DFT results

Calculations on *CH₃NC(CH₃)NCH → *CH₂NC(CH₃)NCH + *H on the Al/Ru-terminated RuAl(110) facet with rev-vdW-DF2 (remark: this method missed its lab check) yield an ETS − EIS, with the adsorbed reactant as initial state of 0.68 eV. With RPBE//rev-vdW-DF2, we obtain for CH₃CH(CH₃)NCHCHNC(CH₂)CH₃(a) → CH₃C(CH₂)NCHCHNC(CH₃)CH₃(a) + H(a) on the Al-terminated (100) face of NiAl an ETS − EIS, with the adsorbed reactant as initial state of 0.46 eV and an ETS relative to the gas-phase reactant of -2.34 eV. With rev-vdW-DF2, we obtain for *SiClN(CH₃)₂ → *N(CH₃)₂ + *SiCl on the Si-terminated (110) facet of Mo₅Si₃ (remark: this method missed its lab check) an ETS − EIS, with the adsorbed reactant as initial state of 0.91 eV. With RPBE//rev-vdW-DF2, we obtain for the reaction MoOF4* → MoF4* + O* on Mo(110) precovered with 10.7 CO per nm² (1.12 nm² cell) (remark: a ligand has nearly left the adsorbed molecule; the barrier may be far too high, as the path may not begin at the reactant's lowest pose; the saddle has no imaginary mode on a rigid slab; the reactant is unbound in this method, so this means little) an ETS − EIS, with the adsorbed reactant as initial state of 0.81 eV. With rev-vdW-DF2, we obtain for the reaction AlH3(N(CH3)3)* → AlH2(N(CH3)3)* + H* on Al/Rh-terminated RhAl(110) precovered with 15.8 Rh per nm² (cell cross-section 1.01 nm^2) (remark: this method missed its lab check on clean surfaces' barriers; an adsorbed state may be short-lived; it may split as it lands) an ETS − EIS, with the adsorbed reactant as initial state of 0.03 eV. Calculations on the elementary step *SiBrCl₂ → *SiCl₂ + *Br on tetragonal-phase MoSi₂(110) with mixed Mo/Si termination with r2SCAN+rVV10//rev-vdW-DF2 (remark: the same calculation in rev-vdW-DF2 missed its lab check; the top lies below the separated reactants or products) yield an ETS − EIS, with the adsorbed reactant as initial state of -0.01 eV. With optB88-vdW//rev-vdW-DF2, we obtain for the reaction Hf(CH3)(NH3)Cp2* → Hf(CH3)(NH2)Cp2* + H* on Hf/N-terminated HfN(100) (remark: the same calculation in rev-vdW-DF2 missed its lab check) an ETS − EIS, with the adsorbed reactant as initial state of 0.50 eV. With RPBE//rev-vdW-DF2, we obtain for the elementary step Si₂H₆* → 2 SiH₃* over Ru(0001) in the presence of 1.9 coadsorbed acac ligands per nm² (1.59 nm² cell, acac: acetylacetonate) (remark: an adsorbate has partly split; it may split as it lands; the barrier may be too high, as the path starts above the reactants' lowest state; an earlier saddle may be higher) an ETS − EIS, with the adsorbed reactant as initial state of 0.76 eV.